When CH₂CC on the (111) surface of molybdenum is calculated with optB88-vdW//rev-vdW-DF2 (remark: the same calculation in rev-vdW-DF2 missed its lab check), the ΔEf [CH₄(g)/H₂(g) reference] is 2.20 eV.
When one F atom replacing one O atom in a-InGaZnO₄ (at an O site originally bonded to Ga at 1.86 Å, Ga at 1.90 Å, Zn at 2.06 Å, In at 2.29 Å, Fermi level at the conduction band minimum, against ½F2 and ½O2) is calculated with HISS (remark: a learned potential made the glass; not checked against measurements; one site in one model), the formation energy in charge state +1 is -0.05 eV.
When O atom adsorbed on Ru(0001) at an O precoverage of 13.8 nm⁻² (1.02 nm² cell) is calculated with rev-vdW-DF2 (remark: this method missed its lab check on clean surfaces), the ΔEf [H₂O(g)/H₂(g) reference] is 1.11 eV and the coverage-induced change in adsorption energy from the clean surface (positive if weaker) is 1.74 eV.
We ran r²SCAN+rVV10//rev-vdW-DF2 on Rh(111) with adsorbed cyclo-CCH(O)CH₂CH₂CCHCH₂CH₂ (remark: the same calculation in rev-vdW-DF2 missed its lab check; the slab's lower magnetic state isn't used) and found that its reaction energy to form it from the gases H₂O, CH₄ and H₂ is 7.79 eV.